Simulation summary

tetragonal TiSrN2 in P4/nmm, N vacancy, 2a site, fractional coordinates 0.75, 0.25, 0, growth limit where the defect forms most readily / r²SCAN with HSE06 band edges / defect formation energy with EF halfway between the VBM and CBM: -0.19 eV
CaBe13 in Fm-3c, (111) surface, ending in half a plane of Be over Ca / r²SCAN / vacuum work function: 3.62 eV
tetragonal BeCd3S4 in I-42m, antisite S on the Cd sublattice, 2a site, fractional coordinates 0, 0, 0, growth limit where the defect forms most readily / r²SCAN with HSE06 band edges (remark: further charges may be stable) / defect formation energy with EF halfway between the VBM and CBM: 1.71 eV
(0001) rhombohedral Mg3N2 surface in R-3c, top layer N, then 3 Mg / r²SCAN / E − E_VBM of occupied surface states: 0.37 eV / empty surface state depth below EC: 0.29 eV / directionally averaged tensile surface stress: -1.4 N/m